Calculated properties

Rb2Ni(H2P2O7)2·2H2O(010) surface [P-1, No. 2], outermost layer half a plane of O, subsurface H and O by r2SCAN+U → surface formation energy 0.3 J/m²
FeRh4CuIn2 [P4/mmm], neutral Rh vacancy, Rh-rich by r²SCAN → E_f 0.9 eV
NaY(PO4)F [C2/m, No. 12], S replacing F (SF) by r2SCAN with HSE06 band edges (remark: further charges may be stable) → zero-phonon transition energy for electron capture by the q = 0 defect 4.20 eV, lattice relaxation energy for electron capture by the 0 charge state 1.41 eV, mean phonon energy of the q → q − 1 electron-capture transition with q = 0 59 meV, lower limit on the Huang–Rhys factor for electron capture by a center of charge 0 23.8, classical electron capture barrier for charge state 0 1.38 eV, emission peak energy for radiative electron capture in charge state 0 2.79 eV
Sm3Tl5 [Cmcm], (110) surface, ending in Tl over Sm by r²SCAN → directionally averaged tensile surface stress 0.9 N/m
In2AlSb3(100) surface [I-4m2, No. 119], outermost layer In2AlSb3, subsurface In2AlSb3 by r2SCAN+rVV10 → directionally averaged tensile surface stress 0.5 N/m
Fe6CoSi [P4/mmm], (001) surface, ending in FeSi over 2 Fe by r²SCAN → work function Φ 3.9 eV
sodium lutetium sulfide [R-3m, No. 166], Ni replacing Lu (NiLu) by r2SCAN with HSE06 band edges → zero-phonon transition energy for electron capture by the q = 0 defect 2.33 eV, lattice relaxation energy for electron capture by the 0 charge state 0.76 eV, mean phonon energy of the q → q − 1 electron-capture transition with q = 0 28 meV, lower limit on the Huang–Rhys factor for electron capture by a center of charge 0 26.8, classical electron capture barrier for charge state 0 0.82 eV, emission peak energy for radiative electron capture in charge state 0 1.57 eV
MgZn4S5 [P3m1], Li on Mg's site, site 1a at 0 0 0 by r2SCAN with HSE06 band edges (remark: further charges may be stable) → zero-phonon transition energy for electron capture by the q = 0 defect 2.97 eV, lattice relaxation energy for electron capture by the 0 charge state 0.49 eV, mean phonon energy of the q → q − 1 electron-capture transition with q = 0 39 meV, lower limit on the Huang–Rhys factor for electron capture by a center of charge 0 12.6, classical electron capture barrier for charge state 0 3.11 eV, emission peak energy for radiative electron capture in charge state 0 2.48 eV